Calculated properties

We ran r²SCAN on F on O's site next to interstitial H in monoclinic ZrO2 (P21/c) (charge 0, on the O site with 3 Zr at 2.05 to 2.16 Å, atom: Zr with 1 H at 2.01 Å, 6 O at 2.10 to 2.26 Å and 1 F at 2.20 Å, 2.0 Å from the defect) and found that its ground-state Bader charge of Zr is 2.60 e and its Zr Bader charge variation ΔQ with respect to the perfect lattice is -0.06 e.